Compound, Symmetry, Case, Theory, Remark, Result, observed
SrAuZn2Sn, I4mm, "neutral Au vacancy, 25-atom cell", MS1, -, DOS within ~0.4 eV of E_F 0.372 states/eV per atom, -
ordered TiW0.5Mo0.5S4, Pmm2, "neutral S monovacancy (next to 2 Mo and 1 Ti), 24-atom cell", GFN1-xTB (tight binding), doubtful: it relaxed to a cell whose proportions differ from the given one's by over 8%, DOS within ~0.4 eV of E_F 0.759 states/eV per atom, -
Cr1 Pt3, P63/mmc, -, LDA (VWN), -, DOS within ~0.4 eV of E_F 1.346 states/eV per atom; spin polarization near the Fermi level 50.95 %; maximum local spin moment 2.423 Bohr magnetons, "Cr1 Pt3 (Pm-3m): ordered moment = 2.22 μB (for Cr, 300 K, ordered alloy)"
Fe2 O3, R-3c, -, optB86b-vdW+U, -, DOS within ~0.4 eV of E_F 0.018 states/eV per atom; maximum local spin moment 4.479 Bohr magnetons, "Fe2 O3 (α, corundum, R-3c): ordered moment = 5 μB (for Fe)"
Pt2CuAl, P4/mmm, "Ge substituting for Cu, 1 in 8", DFT-HSE06, -, DOS within ~0.4 eV of E_F 0.177 states/eV per atom, -
Ge1 Pt1 Sc1, Pnma, "neutral Sc self-interstitial, 24-atom cell", DFT-PBEsol, "doubtful: the cell, or its vacuum, may be too small for this result", DOS within ~0.4 eV of E_F 0.406 states/eV per atom, -
Ni2 Si6 Ti1, P-3m1, "neutral Ni monovacancy, 36-atom cell", DFT-r2SCAN, -, DOS within ~0.4 eV of E_F 0.356 states/eV per atom, -
perovskite-type TbRh3B, -, -, SOGGA, -, DOS within ~0.4 eV of E_F 1.790 states/eV per atom; spin polarization near the Fermi level -75.12 %; maximum local spin moment 5.925 Bohr magnetons, -
C3 Ge1 Si1, Cm, "substitutional B impurity at the C site (site 6 of 6), 1 in 18", rSCAN, -, DOS within ~0.4 eV of E_F 0.070 states/eV per atom, -
La1 Rh9 Sc2, C2/m, "substitutional Co impurity at the Rh site (12-fold site), 1 in 27", HSE12, -, DOS within ~0.4 eV of E_F 0.482 states/eV per atom; spin polarization near the Fermi level 3.15 %; net spin magnetization integrated over the cell 0.591 Bohr magnetons; maximum local spin moment 2.465 Bohr magnetons, -
Al4 La2 Pt3 Sn1, P-4m2, "neutral antisite Al on the Pt sublattice (4-fold site), 30-atom cell", DFT-HSE06, -, DOS within ~0.4 eV of E_F 0.435 states/eV per atom, -
Ca2 Ni1 Rh3, R-3m, -, AM05, -, DOS within ~0.4 eV of E_F 0.967 states/eV per atom, -
Co2Ni3Al5, P4/mmm, -, DFT-PBEsol, -, DOS within ~0.4 eV of E_F 0.524 states/eV per atom, -
Mg5 Pd1, P4/mmm, "neutral Mg monovacancy (site 2 of 3), 24-atom cell", HSEsol, -, DOS within ~0.4 eV of E_F 0.317 states/eV per atom, -
Co4 Cu1 Pt5, P4/mmm, -, DFT-HSE06, doubtful: it relaxed to a cell whose proportions differ from the given one's by over 8%, DOS within ~0.4 eV of E_F 0.322 states/eV per atom; spin polarization near the Fermi level -33.13 %; maximum local spin moment 2.478 Bohr magnetons, -
Ag1 Pd1 Pt2 Sc4, R-3m, "neutral Sc monovacancy (8-fold site), 32-atom cell", r2SCAN+D3(BJ)-ATM, -, DOS within ~0.4 eV of E_F 0.598 states/eV per atom, -
Ge4 La2 Pd3 Zn1, C222, -, DFT-HSE06, -, DOS within ~0.4 eV of E_F 0.330 states/eV per atom, -
C1 Hf4 N5 Zr2, C2/m, "substitutional P impurity at the N site (site 2 of 3), 1 in 15", DFT-HSE06, -, DOS within ~0.4 eV of E_F 0.244 states/eV per atom, -
Ag8 Ba3, Immm, "substitutional Pd impurity at the Ag site (site 3 of 4), 12.5% Pd", AM05, -, DOS within ~0.4 eV of E_F 0.379 states/eV per atom, -
NbW2Mo8, C2/m, "neutral Nb-on-W antisite, 33-atom cell", DFT-HSE06, -, DOS within ~0.4 eV of E_F 0.393 states/eV per atom, -
La6As2S, C2/m, -, DFT-r2SCAN, -, DOS within ~0.4 eV of E_F 0.961 states/eV per atom; Voigt–Reuss–Hill shear modulus 22.01 GPa; Young's modulus E in the Hill approximation 57.08 GPa; polycrystalline Poisson's ratio ν (Hill average) 0.296; v_L (polycrystal) 3.532 km s⁻¹; polycrystalline shear wave velocity 1.900 km s⁻¹, -
Ag2 La1 Pd4, I4/mmm, "neutral antisite Ag on the Pd sublattice, 28-atom cell", DFT-r2SCAN, -, DOS within ~0.4 eV of E_F 0.361 states/eV per atom, -
As2 P3 Sb1 Sc6, P-1, "substitutional Sr impurity at the Sc site (next to 2 As, 3 P and 1 Sb), 1 in 18", DFT-PBEsol, -, DOS within ~0.4 eV of E_F 0.214 states/eV per atom, -
SnPtGe, F-43m, -, DFT (LDA), -, DOS within ~0.4 eV of E_F 0.401 states/eV per atom, -